Computed values

Cd$_2$GeP$_4$ in #62, arsenic dopant on a phosphorus site, growth environment most conducive to this defect, lattice site 4c (0.1, 0.25, 0.96) by r2SCAN with HSE06 band edges -> formation energy for E$_F$ in the middle of the band gap -0.01 eV